Computed values

α-cristobalite SiO2(101) with 4.9 single silanols per nm², N atom (in a molecule with no bond to the surface; bonded to 2 C and Si; one of 2 alike) of intact adsorbed SiH(NMe2)3, coverage 0.61 per nm² by HSE06 ΔSCF on r²SCAN+rVV10 geometries (remark: not checked against measurements) -> core-level N 1s binding-energy shift (relative to N bonded to 2 C and Si in gaseous SiH(NMe2)3) -0.02 eV
β-Si3N4(0001) with 6.0 NH2 and 6.0 NH per nm², N atom (in C12H29N3Ta; bonded to 2 C and Ta; one of 2 alike) of the adsorbed product of the step N-H* + Ta(NtBu)(NEt2)3 → N-Ta(NtBu)(NEt2)2* + HNEt2, coverage 0.67 per nm² by r²SCAN ΔSCF on r²SCAN+rVV10 geometries (remark: not checked against measurements; the product may have lower forms) -> core-level N 1s binding-energy shift (relative to N bonded to 2 C and Ta in gaseous Ta(NtBu)(NEt2)3) -0.79 eV, initial-state part of the N 1s shift (relative to N bonded to 2 C and Ta in gaseous Ta(NtBu)(NEt2)3) -0.03 eV, final-state (screening) part of the N 1s shift (relative to N bonded to 2 C and Ta in gaseous Ta(NtBu)(NEt2)3) -0.76 eV
AlN(10-10), with one F on each top Al and one H on each top N, N atom (bonded to 2 C and Hf, and to Al of the surface) of intact adsorbed Hf(NMe2)4, coverage 1.08 per nm² by r²SCAN ΔSCF on r²SCAN+rVV10 geometries (remark: not checked against measurements) -> core-level N 1s binding-energy shift (relative to N bonded to 2 C and Hf in gaseous Hf(NMe2)4) 1.10 eV, initial-state part of the N 1s shift (relative to N bonded to 2 C and Hf in gaseous Hf(NMe2)4) 2.07 eV, final-state (screening) part of the N 1s shift (relative to N bonded to 2 C and Hf in gaseous Hf(NMe2)4) -0.97 eV
alpha-Al2O3 [R-3c], Mg on Al's site next to N on O's site, charge +2, atom: N with 2 O at 1.49 to 1.50 Å, 2 Al at 2.09 to 2.20 Å and 1 Mg at 2.13 Å, part of the defect by HSE06 ΔSCF on r²SCAN geometries (remark: such values missed their lab check) -> core-level N 1s binding-energy shift (relative to N on O's site at charge -1) 8.37 eV
hydroxylated m-HfO2(-111) with terminal and bridging OH coverages of 2.3 and 2.3 nm⁻², N atom (in C6H18N3Sn; bonded to 2 C and Sn, and to Hf of the surface; one of 2 alike) of the adsorbed product of the step O-H* + Sn(NMe2)4 → O-Sn(NMe2)3* + HNMe2, at a coverage of 0.76/nm² by r²SCAN ΔSCF on r²SCAN+rVV10 geometries (remark: not checked against measurements; the product may have lower forms) -> core-level N 1s binding-energy shift (relative to N bonded to 2 C and Sn in gaseous Sn(NMe2)4) 0.05 eV, initial-state part of the N 1s shift (relative to N bonded to 2 C and Sn in gaseous Sn(NMe2)4) 1.32 eV, final-state (screening) part of the N 1s shift (relative to N bonded to 2 C and Sn in gaseous Sn(NMe2)4) -1.27 eV